r2SCAN run on Si dangling-bond defect of the Si_2O≡Si type near the interface of Al2O3 on Si(001), 0.6 Å into the Si from interface 1, the upper (001) face of Si against Al2O3, total charge +1, reaction: Si-H + H on an anion → bare Si + H2 (remark: one path at one site in one model; only H's modes are counted; the same calculation in HSE06 missed its lab check) finished: zero-point correction to the forward barrier (with hydrogen) = -0.145 eV, zero-point correction to the forward barrier (with deuterium) = -0.102 eV, zero-point correction to the reverse barrier (with hydrogen) = 0.003 eV, zero-point correction to the reverse barrier (with deuterium) = 0.002 eV, zero-point correction to the reaction energy (with hydrogen) = -0.148 eV, zero-point correction to the reaction energy (with deuterium) = -0.105 eV
r2SCAN run on a Ge dangling bond (backed by three Ge) near the interface of nitrided GeO2 on Ge(001), 0.9 Å into the Ge from interface 1, total charge 0, reaction: Ge• + H2 → Ge-H + H (remark: one path at one site in one model; the released atom ends up bonded, not free; an end point may not be fully relaxed; the path dips below its end; only H's modes are counted; not checked against measurements) finished: zero-point correction to the forward barrier (with hydrogen) = -0.112 eV, zero-point correction to the forward barrier (with deuterium) = -0.079 eV, zero-point correction to the reverse barrier (with hydrogen) = -0.116 eV, zero-point correction to the reverse barrier (with deuterium) = -0.082 eV, zero-point correction to the reaction energy (with hydrogen) = 0.004 eV, zero-point correction to the reaction energy (with deuterium) = 0.003 eV
r2SCAN run on O vacancy near the interface of a-Al2O3 on In2O3(001) in the bixbyite (Ia-3) structure, 2.4 Å into the bixbyite In2O3 from interface 1, total charge +1, reaction: H in the O vacancy → the vacancy + H on a nearby anion (remark: one path at one site in one model; the products have a lower arrangement; only H's modes are counted; not checked against measurements) finished: zero-point correction to the forward barrier (with hydrogen) = -0.042 eV, zero-point correction to the forward barrier (with deuterium) = -0.030 eV, zero-point correction to the reverse barrier (with hydrogen) = -0.174 eV, zero-point correction to the reverse barrier (with deuterium) = -0.123 eV, zero-point correction to the reaction energy (with hydrogen) = 0.132 eV, zero-point correction to the reaction energy (with deuterium) = 0.093 eV
r2SCAN run on regular O atom near the interface of amorphous Al2O3 on β-Ga2O3(-201), 3.4 Å into the amorphous Al2O3 from interface 2, total charge +1, reaction: O-H → H on another O, sought towards the channel's middle (remark: one path at one site in one model; the products have a lower arrangement; only H's modes are counted; not checked against measurements) finished: zero-point correction to the forward barrier (with hydrogen) = -0.147 eV, zero-point correction to the forward barrier (with deuterium) = -0.104 eV, zero-point correction to the reverse barrier (with hydrogen) = -0.149 eV, zero-point correction to the reverse barrier (with deuterium) = -0.105 eV, zero-point correction to the reaction energy (with hydrogen) = 0.002 eV, zero-point correction to the reaction energy (with deuterium) = 0.001 eV
r2SCAN run on a Si dangling bond (backed by three Si) near the interface of SiO2 on Si0.75Ge0.25(001) strained to Si, 0.8 Å into the Si0.75Ge0.25 from interface 2, total charge 0, reaction: Si-H + HF → Si-F + H2 (remark: one path at one site in one model; only H's modes are counted; not checked against measurements) finished: zero-point correction to the forward barrier (with hydrogen) = -0.120 eV, zero-point correction to the forward barrier (with deuterium) = -0.085 eV, zero-point correction to the reverse barrier (with hydrogen) = -0.028 eV, zero-point correction to the reverse barrier (with deuterium) = -0.020 eV, zero-point correction to the reaction energy (with hydrogen) = -0.092 eV, zero-point correction to the reaction energy (with deuterium) = -0.065 eV
r2SCAN run on near-interface O vacancy in Si4O5N2/Si(001), 0.3 Å into the amorphous Si4O5N2 from interface 1, total charge 0, reaction: Si-Si + H2O → Si-OH + H-Si (remark: one path at one site in one model; an end point may not be fully relaxed; more than one step, with one saddle converged; the path dips below its start; the path dips below its end; only H's modes are counted; not checked against measurements) finished: zero-point correction to the forward barrier (with hydrogen) = -0.177 eV, zero-point correction to the forward barrier (with deuterium) = -0.125 eV, zero-point correction to the reverse barrier (with hydrogen) = -0.115 eV, zero-point correction to the reverse barrier (with deuterium) = -0.082 eV, zero-point correction to the reaction energy (with hydrogen) = -0.061 eV, zero-point correction to the reaction energy (with deuterium) = -0.043 eV
r2SCAN run on Si dangling bond (three C back bonds) near the interface of SiO2 with the polar faces of 4H-SiC, 0.8 Å into the 4H-SiC from interface 1, the Si face, (0001), of 4H-SiC against SiO2, total charge 0, reaction: Si-H + HCl → Si-Cl + H2 (remark: one path at one site in one model; only H's modes are counted; not checked against measurements) finished: zero-point correction to the forward barrier (with hydrogen) = -0.056 eV, zero-point correction to the forward barrier (with deuterium) = -0.040 eV, zero-point correction to the reverse barrier (with hydrogen) = 0.054 eV, zero-point correction to the reverse barrier (with deuterium) = 0.038 eV, zero-point correction to the reaction energy (with hydrogen) = -0.110 eV, zero-point correction to the reaction energy (with deuterium) = -0.078 eV
r2SCAN run on an O vacancy near the interface of amorphous Al2O3 on amorphous In3GaZn2O8, 0.4 Å into the amorphous Al2O3 from interface 1, total charge +2, reaction: H in the O vacancy + H on a nearby anion → the vacancy + H2 (remark: one path at one site in one model; may include a change elsewhere in the stack; only H's modes are counted; not checked against measurements) finished: zero-point correction to the forward barrier (with hydrogen) = -0.140 eV, zero-point correction to the forward barrier (with deuterium) = -0.099 eV, zero-point correction to the reverse barrier (with hydrogen) = -0.026 eV, zero-point correction to the reverse barrier (with deuterium) = -0.019 eV, zero-point correction to the reaction energy (with hydrogen) = -0.114 eV, zero-point correction to the reaction energy (with deuterium) = -0.080 eV
r2SCAN run on near-interface regular Zn–O bond, a-HfO2 on a-In3GaZn2O8, 0.9 Å into the amorphous HfO2 from interface 1, total charge 0, reaction: Zn-O + H2 → Zn-H + H-O (remark: one path at one site in one model; the bonds that change differ from those named; only H's modes are counted; not checked against measurements) finished: zero-point correction to the forward barrier (with hydrogen) = -0.103 eV, zero-point correction to the forward barrier (with deuterium) = -0.073 eV, zero-point correction to the reverse barrier (with hydrogen) = -0.171 eV, zero-point correction to the reverse barrier (with deuterium) = -0.121 eV, zero-point correction to the reaction energy (with hydrogen) = 0.068 eV, zero-point correction to the reaction energy (with deuterium) = 0.048 eV
r2SCAN run on O vacancy near the amorphous HfO2/amorphous SiO2 interface, 2.7 Å into the amorphous HfO2 from interface 1, total charge 0, reaction: the O vacancy + H2 → 2 H on its cations (remark: one path at one site in one model; only H's modes are counted, with one too many at the saddle; not checked against measurements) finished: zero-point correction to the forward barrier (with hydrogen) = -0.051 eV, zero-point correction to the forward barrier (with deuterium) = -0.036 eV, zero-point correction to the reverse barrier (with hydrogen) = -0.038 eV, zero-point correction to the reverse barrier (with deuterium) = -0.027 eV, zero-point correction to the reaction energy (with hydrogen) = -0.013 eV, zero-point correction to the reaction energy (with deuterium) = -0.009 eV
r2SCAN run on a regular O atom near the interface of amorphous HfO2 on amorphous In2O3, 3.7 Å into the amorphous In2O3 from interface 1, total charge +1, reaction: O-H → H on another O, sought towards the channel's middle (remark: one path at one site in one model; only H's modes are counted; not checked against measurements) finished: zero-point correction to the forward barrier (with hydrogen) = -0.128 eV, zero-point correction to the forward barrier (with deuterium) = -0.091 eV, zero-point correction to the reverse barrier (with hydrogen) = -0.134 eV, zero-point correction to the reverse barrier (with deuterium) = -0.095 eV, zero-point correction to the reaction energy (with hydrogen) = 0.006 eV, zero-point correction to the reaction energy (with deuterium) = 0.004 eV
r2SCAN run on near-interface O vacancy in HfO2/Si(001), 0.3 Å into the amorphous HfO2 from interface 1, the upper (001) face of Si against HfO2, total charge 0, reaction: among the atoms of the O vacancy + H2, a step that breaks Si-H, Si-H and O-Hf and forms Si-H and Si-H (remark: one path at one site in one model; a more direct path may be much lower; only H's modes are counted, with one too many at the saddle; not checked against measurements) finished: zero-point correction to the forward barrier (with hydrogen) = -0.068 eV, zero-point correction to the forward barrier (with deuterium) = -0.048 eV, zero-point correction to the reverse barrier (with hydrogen) = -0.059 eV, zero-point correction to the reverse barrier (with deuterium) = -0.042 eV, zero-point correction to the reaction energy (with hydrogen) = -0.010 eV, zero-point correction to the reaction energy (with deuterium) = -0.007 eV
r2SCAN run on a Ga dangling bond (backed by two As and one O) near the interface of Al2O3 on Ga-terminated GaAs(001), 0.8 Å into the GaAs from interface 1, the upper cation-terminated (001) face of GaAs against Al2O3, total charge +1, reaction: Ga-H + H on an anion → bare Ga + H2 (remark: one path at one site in one model; only H's modes are counted, with one too many at the saddle; not checked against measurements) finished: zero-point correction to the forward barrier (with hydrogen) = -0.090 eV, zero-point correction to the forward barrier (with deuterium) = -0.064 eV, zero-point correction to the reverse barrier (with hydrogen) = 0.017 eV, zero-point correction to the reverse barrier (with deuterium) = 0.012 eV, zero-point correction to the reaction energy (with hydrogen) = -0.107 eV, zero-point correction to the reaction energy (with deuterium) = -0.076 eV
r2SCAN run on a Si dangling bond (backed by two Si and one Ge) near the interface of HfO2/SiO2 on Si0.75Ge0.25(001) strained to Si, 0.4 Å into the Si0.75Ge0.25 from interface 1, the upper (001) face of Si0.75Ge0.25 against SiO2, total charge 0, reaction: Si-H → bare Si + H in a nearby bond (remark: one path at one site in one model; the products have a lower arrangement; only H's modes are counted; the same calculation in HSE06 missed its lab check) finished: zero-point correction to the forward barrier (with hydrogen) = -0.059 eV, zero-point correction to the forward barrier (with deuterium) = -0.042 eV, zero-point correction to the reverse barrier (with hydrogen) = -0.073 eV, zero-point correction to the reverse barrier (with deuterium) = -0.051 eV, zero-point correction to the reaction energy (with hydrogen) = 0.013 eV, zero-point correction to the reaction energy (with deuterium) = 0.009 eV
r2SCAN run on germanium dangling bond with two Si back-bonds and one Ge back-bond near the SiO2/Si0.5Ge0.5(001) interface, Si0.5Ge0.5 relaxed, 0.9 Å into the Si0.5Ge0.5 from interface 1, total charge 0, reaction: Ge• + H2 → Ge-H + H (remark: one path at one site in one model; the released atom ends up bonded, not free; only H's modes are counted; the same calculation in HSE06 missed its lab check) finished: zero-point correction to the forward barrier (with hydrogen) = -0.122 eV, zero-point correction to the forward barrier (with deuterium) = -0.087 eV, zero-point correction to the reverse barrier (with hydrogen) = -0.191 eV, zero-point correction to the reverse barrier (with deuterium) = -0.135 eV, zero-point correction to the reaction energy (with hydrogen) = 0.069 eV, zero-point correction to the reaction energy (with deuterium) = 0.048 eV
r2SCAN run on near-interface O vacancy in Al2O3/4H-SiC(0001), 0.8 Å into the amorphous Al2O3 from interface 1, the Si face, (0001), of 4H-SiC against Al2O3, total charge +1, reaction: H in the O vacancy → the vacancy + H on a nearby anion (remark: one path at one site in one model; the products have a lower arrangement; only H's modes are counted; not checked against measurements) finished: zero-point correction to the forward barrier (with hydrogen) = -0.071 eV, zero-point correction to the forward barrier (with deuterium) = -0.050 eV, zero-point correction to the reverse barrier (with hydrogen) = -0.151 eV, zero-point correction to the reverse barrier (with deuterium) = -0.107 eV, zero-point correction to the reaction energy (with hydrogen) = 0.080 eV, zero-point correction to the reaction energy (with deuterium) = 0.057 eV
r2SCAN run on Si dangling-bond defect of the N_2O≡Si type near the interface of Si2N2O on Si(001), 3.4 Å into the amorphous Si2N2O from interface 2, total charge 0, reaction: Si-F + H2O → Si-OH + HF (remark: one path at one site in one model; the end differs between HSE06 and r2SCAN; only H's modes are counted, with one too many at the saddle; not checked against measurements) finished: zero-point correction to the forward barrier (with hydrogen) = -0.097 eV, zero-point correction to the forward barrier (with deuterium) = -0.068 eV, zero-point correction to the reverse barrier (with hydrogen) = -0.057 eV, zero-point correction to the reverse barrier (with deuterium) = -0.041 eV, zero-point correction to the reaction energy (with hydrogen) = -0.040 eV, zero-point correction to the reaction energy (with deuterium) = -0.028 eV
r2SCAN run on gallium dangling bond back-bonded to three arsenic atoms near the interface of HfO2 with the (110) surface of GaAs, 1.0 Å into the GaAs from interface 2, the lower (110) face of GaAs against HfO2, total charge +1, reaction: Ga-H + H in a bond of the channel → bare Ga + H2 (remark: one path at one site in one model; the bonds that change differ from those named; only H's modes are counted; not checked against measurements) finished: zero-point correction to the forward barrier (with hydrogen) = -0.114 eV, zero-point correction to the forward barrier (with deuterium) = -0.080 eV, zero-point correction to the reverse barrier (with hydrogen) = -0.080 eV, zero-point correction to the reverse barrier (with deuterium) = -0.057 eV, zero-point correction to the reaction energy (with hydrogen) = -0.034 eV, zero-point correction to the reaction energy (with deuterium) = -0.024 eV
r2SCAN run on host O atom near the interface of a-SiO2 on a-InGaZnO4 (model 2), 5.7 Å into the amorphous SiO2 from interface 2, total charge +1, reaction: O-H → H on another O, sought towards the channel's middle (remark: one path at one site in one model; only H's modes are counted, with one too many at the saddle; not checked against measurements) finished: zero-point correction to the forward barrier (with hydrogen) = -0.074 eV, zero-point correction to the forward barrier (with deuterium) = -0.053 eV, zero-point correction to the reverse barrier (with hydrogen) = -0.075 eV, zero-point correction to the reverse barrier (with deuterium) = -0.053 eV, zero-point correction to the reaction energy (with hydrogen) = 0.001 eV, zero-point correction to the reaction energy (with deuterium) = 0.001 eV
r2SCAN run on a regular O atom near the interface of amorphous HfO2 on amorphous InGa3Zn2O8, 2.0 Å into the amorphous HfO2 from interface 2, total charge +1, reaction: O-H → H on another O, sought towards the channel's middle (remark: one path at one site in one model; only H's modes are counted; not checked against measurements) finished: zero-point correction to the forward barrier (with hydrogen) = -0.077 eV, zero-point correction to the forward barrier (with deuterium) = -0.055 eV, zero-point correction to the reverse barrier (with hydrogen) = -0.135 eV, zero-point correction to the reverse barrier (with deuterium) = -0.096 eV, zero-point correction to the reaction energy (with hydrogen) = 0.058 eV, zero-point correction to the reaction energy (with deuterium) = 0.041 eV
r2SCAN run on near-interface regular Al–O bond, a-Al2O3 on a-InGa3Zn2O8, 0.1 Å into the amorphous InGa3Zn2O8 from interface 1, total charge 0, reaction: among the atoms of Al-O + H2, a step that breaks In-O and H-H and forms In-H, Zn-O and O-H (remark: one path at one site in one model; a more direct path may be much lower; only H's modes are counted; not checked against measurements) finished: zero-point correction to the forward barrier (with hydrogen) = -0.101 eV, zero-point correction to the forward barrier (with deuterium) = -0.071 eV, zero-point correction to the reverse barrier (with hydrogen) = -0.093 eV, zero-point correction to the reverse barrier (with deuterium) = -0.066 eV, zero-point correction to the reaction energy (with hydrogen) = -0.008 eV, zero-point correction to the reaction energy (with deuterium) = -0.006 eV
r2SCAN run on three-Ga-backed N dangling-bond trap near the Al2SiO5-on-GaN(0001) interface, 1.1 Å into the GaN from interface 2, the N face, (000-1), of GaN against Al2SiO5, total charge 0, reaction: N• + H2 → N-H + H (remark: one path at one site in one model; the start was held apart, and is no minimum; a doubtful saddle; no saddle lies above both ends; the released atom ends up bonded, not free; only H's modes are counted; not checked against measurements) finished: zero-point correction to the forward barrier (with hydrogen) = 0.000 eV, zero-point correction to the forward barrier (with deuterium) = 0.000 eV, zero-point correction to the reverse barrier (with hydrogen) = -0.067 eV, zero-point correction to the reverse barrier (with deuterium) = -0.048 eV, zero-point correction to the reaction energy (with hydrogen) = 0.067 eV, zero-point correction to the reaction energy (with deuterium) = 0.048 eV
r2SCAN run on an N dangling bond (backed by two Si) near the interface of Si3N4 on Si(001), 1.6 Å into the amorphous Si3N4 from interface 2, total charge 0, reaction: N• + H2 → N-H + H (remark: one path at one site in one model; the bonds that change differ from those named; the released atom ends up bonded, not free; a carrier stays in the bands, so the reacting atoms have another charge; only H's modes are counted; not checked against measurements) finished: zero-point correction to the forward barrier (with hydrogen) = -0.037 eV, zero-point correction to the forward barrier (with deuterium) = -0.026 eV, zero-point correction to the reverse barrier (with hydrogen) = -0.153 eV, zero-point correction to the reverse barrier (with deuterium) = -0.109 eV, zero-point correction to the reaction energy (with hydrogen) = 0.117 eV, zero-point correction to the reaction energy (with deuterium) = 0.083 eV
r2SCAN run on Si_2O≡Si dangling bond near the interface in Si(001)/SiO2/HfO2, 0.6 Å into the Si from interface 1, the upper (001) face of Si against SiO2, total charge 0, reaction: Si• + H2S → Si-SH + H (remark: one path at one site in one model; the released atom ends up bonded, not free; more than one step, with one saddle converged; only H's modes are counted, with one too many at the saddle; not checked against measurements) finished: zero-point correction to the forward barrier (with hydrogen) = 0.038 eV, zero-point correction to the forward barrier (with deuterium) = 0.027 eV, zero-point correction to the reverse barrier (with hydrogen) = 0.027 eV, zero-point correction to the reverse barrier (with deuterium) = 0.019 eV, zero-point correction to the reaction energy (with hydrogen) = 0.011 eV, zero-point correction to the reaction energy (with deuterium) = 0.008 eV
r²SCAN+rVV10 run on S vacancy near the interface of a-SiO2 on ML MoS2, 1.5 Å into the monolayer MoS2 from interface 1, total charge +1, reaction: H in the S vacancy → the vacancy + H on a nearby anion (remark: one path at one site in one model; may include a change elsewhere in the stack; only H's modes are counted; not checked against measurements) finished: zero-point correction to the forward barrier (with hydrogen) = 0.013 eV, zero-point correction to the forward barrier (with deuterium) = 0.009 eV, zero-point correction to the reverse barrier (with hydrogen) = -0.119 eV, zero-point correction to the reverse barrier (with deuterium) = -0.084 eV, zero-point correction to the reaction energy (with hydrogen) = 0.132 eV, zero-point correction to the reaction energy (with deuterium) = 0.093 eV
r2SCAN run on dangling bond on an N atom bonded to three Ga, near SiO2/polar-GaN interfaces, 0.9 Å into the GaN from interface 2, the N face, (000-1), of GaN against SiO2, total charge 0, reaction: N• + H2 → N-H + H (remark: one path at one site in one model; a higher saddle may be missing; only H's modes are counted; not checked against measurements) finished: zero-point correction to the forward barrier (with hydrogen) = 0.070 eV, zero-point correction to the forward barrier (with deuterium) = 0.049 eV, zero-point correction to the reverse barrier (with hydrogen) = 0.050 eV, zero-point correction to the reverse barrier (with deuterium) = 0.035 eV, zero-point correction to the reaction energy (with hydrogen) = 0.020 eV, zero-point correction to the reaction energy (with deuterium) = 0.014 eV
r2SCAN run on interfacial Si dangling bond (O₂Si back-bonds) at the Si(110)/SiO2 interface, 1.4 Å into the amorphous SiO2 from interface 1, total charge +1, reaction: Si-H → bare Si + H in a nearby bond (remark: one path at one site in one model; only H's modes are counted; the same calculation in HSE06 missed its lab check) finished: zero-point correction to the forward barrier (with hydrogen) = -0.106 eV, zero-point correction to the forward barrier (with deuterium) = -0.075 eV, zero-point correction to the reverse barrier (with hydrogen) = -0.083 eV, zero-point correction to the reverse barrier (with deuterium) = -0.059 eV, zero-point correction to the reaction energy (with hydrogen) = -0.023 eV, zero-point correction to the reaction energy (with deuterium) = -0.016 eV
r2SCAN run on germanium dangling bond with two Si back-bonds and one Ge back-bond near the SiO2/Si0.25Ge0.75(001) interface, Si0.25Ge0.75 relaxed, 0.9 Å into the Si0.25Ge0.75 from interface 1, total charge 0, reaction: Ge• + H2 → Ge-H + H (remark: one path at one site in one model; the released atom ends up bonded, not free; only H's modes are counted; the same calculation in HSE06 missed its lab check) finished: zero-point correction to the forward barrier (with hydrogen) = -0.090 eV, zero-point correction to the forward barrier (with deuterium) = -0.064 eV, zero-point correction to the reverse barrier (with hydrogen) = -0.165 eV, zero-point correction to the reverse barrier (with deuterium) = -0.117 eV, zero-point correction to the reaction energy (with hydrogen) = 0.075 eV, zero-point correction to the reaction energy (with deuterium) = 0.053 eV
r2SCAN run on host O atom near the interface of a-Al2O3 on a-InGaZnO4, 1.4 Å into the amorphous Al2O3 from interface 2, total charge +1, reaction: among the atoms of O-H, a step that breaks In-O, In-O, In-O, Zn-O, O-Al, O-H, Al-O and Al-O and forms In-O, In-O, In-O, O-Al, O-Al and O-H (remark: one path at one site in one model; a more direct path may be much lower; may include a change elsewhere in the stack; an end point may not be fully relaxed; the products have a lower arrangement; only H's modes are counted; not checked against measurements) finished: zero-point correction to the forward barrier (with hydrogen) = -0.144 eV, zero-point correction to the forward barrier (with deuterium) = -0.102 eV, zero-point correction to the reverse barrier (with hydrogen) = -0.110 eV, zero-point correction to the reverse barrier (with deuterium) = -0.078 eV, zero-point correction to the reaction energy (with hydrogen) = -0.034 eV, zero-point correction to the reaction energy (with deuterium) = -0.024 eV
r2SCAN run on three-Ga-backed N dangling-bond trap near the HfO2-on-GaN(0001) interface, 1.1 Å into the GaN from interface 2, the N face, (000-1), of GaN against HfO2, total charge +1, reaction: among the atoms of N-H + H on an anion, a step that breaks N-H, Hf-O, O-H and Hf-H and forms N-Hf, N-H, O-Hf, O-H and Hf-O (remark: one path at one site in one model; a more direct path may be much lower; the end was held apart, and is no minimum; may include a change elsewhere in the stack; the H2 is bound to the site; a doubtful saddle; no saddle lies above both ends; more than one step, with one saddle converged; the path dips below its start; the end differs between HSE06 and r2SCAN; only H's modes are counted; not checked against measurements) finished: zero-point correction to the forward barrier (with hydrogen) = -0.238 eV, zero-point correction to the forward barrier (with deuterium) = -0.168 eV, zero-point correction to the reverse barrier (with hydrogen) = 0.000 eV, zero-point correction to the reverse barrier (with deuterium) = 0.000 eV, zero-point correction to the reaction energy (with hydrogen) = -0.238 eV, zero-point correction to the reaction energy (with deuterium) = -0.168 eV
r2SCAN run on regular Si-O bond near the interface of SiO2 on the polar faces of Al0.25Ga0.75N, 1.6 Å into the amorphous SiO2 from interface 1, the metal face, (0001), of Al0.25Ga0.75N against SiO2, total charge 0, reaction: Si-O + H2 → Si-H + H-O (remark: one path at one site in one model; may include a change elsewhere in the stack; only H's modes are counted, with one too many at the saddle; not checked against measurements) finished: zero-point correction to the forward barrier (with hydrogen) = 0.079 eV, zero-point correction to the forward barrier (with deuterium) = 0.056 eV, zero-point correction to the reverse barrier (with hydrogen) = -0.075 eV, zero-point correction to the reverse barrier (with deuterium) = -0.053 eV, zero-point correction to the reaction energy (with hydrogen) = 0.155 eV, zero-point correction to the reaction energy (with deuterium) = 0.109 eV
r2SCAN run on a Ga dangling bond (backed by three N) near the interface of Si3N4 on the polar faces of GaN, 0.6 Å into the GaN from interface 1, the Ga face, (0001), of GaN against Si3N4, total charge 0, reaction: Ga-H + HF → Ga-F + H2 (remark: one path at one site in one model; a doubtful saddle; no saddle lies above both ends; only H's modes are counted; not checked against measurements) finished: zero-point correction to the forward barrier (with hydrogen) = 0.000 eV, zero-point correction to the forward barrier (with deuterium) = 0.000 eV, zero-point correction to the reverse barrier (with hydrogen) = -0.020 eV, zero-point correction to the reverse barrier (with deuterium) = -0.014 eV, zero-point correction to the reaction energy (with hydrogen) = 0.020 eV, zero-point correction to the reaction energy (with deuterium) = 0.014 eV